Simulation summary

[r²SCAN+rVV10] α-cristobalite SiO2(101) with 4.9 single silanols per nm², band of the Hf-Cl stretch of Cl bonded to Hf (mixed with the torsion of OH bonded to Si; one mode per cell) at the reacting site after the step O-HfCl3* + O → O-HfOCl2* + Cl (earlier: HfCl4 binds at O-H and loses Cl as HCl), 1.6 nm² cell (remark: not checked against measurements; the product may have lower forms; less sure, as it couples to atoms that were held): absolute IR intensity A per cell (E-field perpendicular to the surface) = 21 km/mol
[PBEsol] Si(001)-2×1 with all other surface sites capped by H, band of the symmetric Si-H stretch of SiH3 bonded to Si (one mode per cell) at the reacting site after the step SiH3CH3(g) → SiH3* + CH3* (at the two atoms of one dimer (bare Si and bare Si)), 2.4 nm² surface cell (remark: not checked against measurements; the product may have lower forms): absolute IR intensity A per cell (E-field perpendicular to the surface) = 24 km/mol